Simulation summary

* TiMoAlC (P-3m1, #164): DFT (PBEsol) a 3.021 angstrom, c 13.45 angstrom, D$_{calc}$ 5.714 g/cc, mean nearest-neighbour distance 2.261 angstrom, smallest interatomic separation 2.087 angstrom
* HfSeS (P3m1), sheet, 2 layers: PBE+D3(BJ) ionization potential 5.7 eV
* W2S3Se (P3m1), neutral Se vacancy, 24-atom cell, from the pure elements: vdW-DF2 (remark: doubtful: it includes the strain energy of another functional's geometry) E$_{f}$ 1.0 eV
* Sc$_{2}$Pt (Pnma, #62), (0 0 1) face, film 8.3 angstroms in thickness: DFT (PBE) E$_{surf}$ 1.3 J m⁻²
* Co$_{2}$PtNi$_{3}$Si$_{6}$ (Pm, #6): GFN1-xTB (tight binding) B$_{0}$ 120 GPa
* HfO2, (010) film, about 8 Å thick, with W for the outermost Hf: HSE06@PBE computed electronic band gap 2.9 eV
* khatyrkite (Al$_{2}$Cu), (1 0 1) face, film 9.5 angstroms in thickness: DFT-LDA density of electronic states g(E) within roughly 0.2 eV on either side of the Fermi level 0.403 states/eV per atom
* Ga$_{2}$Al$_{2}$GeO$_{8}$ (C2/m, #12): DFT (PBEsol) a 11.93 angstrom, b lattice parameter 2.955 angstrom, c 9.296 angstrom